L10 TiIr, under +3.6% shear between [001] and [100] by r2SCAN+rVV10 -> mean density of states in a window of roughly ±0.2 eV centred on E$_{F}$ 0.868 states/eV per atom, mean magnitude of the group velocity on the Fermi surface 4.532 10⁵ m/s, elastic strain energy 4.940 meV per atom, tangential stress 2.985 GPa
C12H16Cl2AuN4O2 (No. 2) by GAM (remark: doubtful: the average over energy may be far from the value at the Fermi level itself, and can even change the other way) -> mean density of states in a window of roughly ±0.4 eV centred on E$_{F}$ 0.074 states/eV per atom
trigonal ordered Sb$_{2}$S$_{1.5}$SeTe$_{0.5}$ (P3m1), -0.75% strain applied along the [1$\bar{1}$00] axis by HSE06+D3 -> unit-cell parameter a 3.955 angstrom, unit-cell parameter c 19.70 angstrom, theoretical density 5.379 g/cm3, average nearest-neighbor distance ⟨d$_{NN}$⟩ 2.771 angstrom, shortest S–X distance (X in the first shell) 2.635 angstrom, longest S bond length in the first coordination shell 2.894 angstrom
triclinic C$_{14}$H$_{10}$Br$_{4}$FeS$_{9}$ (P$\bar{1}$), at a pressure of 4 GPa by r2SCAN+D3(BJ) -> maximum atom-resolved spin moment 3.787 μB
tetragonal BeMgO$_{2}$ (I$\bar{4}$2d) by TM -> electron band mass 0.40 m₀
trigonal zinc fluorozirconate (P$\bar{3}$1c) by HSE -> theoretical electronic band gap 8.33 eV
orthorhombic Ti$_{5}$Al (Cmmm) by v2-sregTM (remark: doubtful: the average over energy may be far from the value at the Fermi level itself, and can even change the other way) -> mean density of states in a window of roughly ±0.2 eV centred on E$_{F}$ 1.252 states/eV per atom
tetragonal ordered Ta$_{0.5}$Nb$_{0.5}$Te$_{4}$ (P422) by GGA-PBEsol -> formation energy -0.31 eV per atom
orthorhombic CuZn$_{2}$AlTe$_{4}$ (Aem2) by HSE -> volume per atom 28.4 Å³ per atom
monoclinic ordered AlP$_{0.25}$As$_{0.25}$Sb$_{0.5}$ (Cm), -3% strain applied along the [001] axis by evGW0@r2SCAN -> theoretical min. direct gap 1.785 eV
tetragonal Rb$_{2}$TaBr$_{2}$I$_{4}$ (I4/mmm) by r²SCAN -> theoretical density 4.757 g/cm3, average nearest-neighbor distance ⟨d$_{NN}$⟩ 2.961 angstrom, unit-cell parameter a 8.273 angstrom, unit-cell parameter c 10.40 angstrom, average nearest-neighbor distance at the 6-coordinate Ta site 2.718 angstrom
rhombohedral rubidium azide (R$\bar{3}$m) by GGA-PBEsol -> electron band mass 0.97 m₀
Fe4PtPdNi2 (Cmmm), at 10 GPa by LDA -> volume per atom 11.2 Å³ per atom
rhombohedral TaTiCo$_{3}$Cu (R3m) by HSE (remark: doubtful: the cells may be in different spin or electronic states, so their differences needn't come from the stated change) -> mean density of states in a window of roughly ±0.2 eV centred on E$_{F}$ 0.593 states/eV per atom
trigonal VNi$_{4}$Si$_{5}$ (P3m1) by HSE -> mean density of states in a window of roughly ±0.2 eV centred on E$_{F}$ 0.329 states/eV per atom
La2MnAlO6 (P4/mmm) by GGA-PBEsol (remark: doubtful) -> C44 99.17 GPa, VRH Poisson's ratio 0.277, aggregate compressional wave velocity V$_{P}$ 7.014 km/s, isotropic aggregate V$_{S}$ 3.898 km/s, Debye characteristic temperature from elastic data 582.5 K
trigonal RbInBiH (P3m1) by rev-vdW-DF2 (remark: without LO-TO splitting) -> highest-frequency Γ mode without LO–TO splitting 1317 cm⁻¹
cubic HfNi$_{4}$Li (F$\bar{4}$3m) by LDA -> formation energy -0.39 eV per atom
orthorhombic carbon ditelluride (Cmce), at a pressure of 2 GPa by r2SCAN+rVV10 -> volume per atom 28.1 Å³ per atom
trigonal Mo$_{2}$MnS$_{2}$Se$_{4}$ (P3m1) by HSE (remark: not the ground state; doubtful: it includes the strain energy of another functional's geometry) -> formation energy -0.59 eV per atom
trigonal Sc$_{2}$In$_{3}$AlN$_{6}$ (P3m1) by AK13 -> hole effective mass (harmonic mean over directions) 0.637 m₀
rhombohedral In$_{2}$PbMnCl$_{6}$ (R$\bar{3}$) by r²SCAN -> formation energy -1.26 eV per atom
monoclinic IrAuS$_{4}$ (P2/m), under biaxial strain of +1.5% in the (001) plane by TASK (remark: doubtful) -> hole effective mass (harmonic mean over directions) 0.746 m₀
tetragonal AgNi$_{2}$VS$_{4}$ (P$\bar{4}$2m), (001) biaxial strain, ε$_{∥}$ = +2%, ε$_{⊥}$ = 0 by GGA-PBEsol (remark: doubtful: the average over energy may be far from the value at the Fermi level itself, and can even change the other way) -> mean density of states in a window of roughly ±0.2 eV centred on E$_{F}$ 0.794 states/eV per atom
C2H8MgN2O4S2 (P21/c), at 4 GPa by r2SCAN+D3(BJ) -> hole effective mass (harmonic mean over directions) 3.000 m₀
tetragonal NbSi$_{3}$C$_{2}$Ge$_{2}$ (P$\bar{4}$m2) by WC -> volume per atom 14.5 Å³ per atom
monoclinic Sn$_{3}$Zn$_{2}$CdS$_{3}$Se$_{3}$ (Cm) by HSE -> average nearest-neighbor distance at the 4-coordinate Sn site 2.840 angstrom
orthorhombic ordered Sr$_{0.5}$Ca$_{0.5}$MgZnGe$_{2}$ (C222) by MS-B86bl (remark: doubtful) -> mean density of states in a window of roughly ±0.2 eV centred on E$_{F}$ 0.307 states/eV per atom
monoclinic ordered ZnSiP$_{0.5}$SbAs$_{0.5}$ (C2), under biaxial strain of +1.5% in the (001) plane by GGA-PBEsol (remark: doubtful: the gap is so narrow that the bands may be inverted) -> electron band mass 0.06 m₀
CdHfN2 (P3m1) by r2SCAN+D3(BJ)-ATM -> static k value 35.8
orthorhombic Sr$_{7}$In$_{3}$O$_{2}$ (Cmmm), +1% strain applied along the [100] axis by r²SCAN -> unit-cell parameter a 5.181 angstrom, b-axis length 25.40 angstrom, unit-cell parameter c 5.252 angstrom, theoretical density 4.756 g/cm3, average nearest-neighbor distance ⟨d$_{NN}$⟩ 2.788 angstrom, shortest In–X distance (X in the first shell) 3.368 angstrom
tetragonal yttrium orthotantalate (P$\bar{4}$m2), with the lattice vectors of BiTaO$_{4}$ by mBJ (remark: doubtful) -> electron band mass 1.00 m₀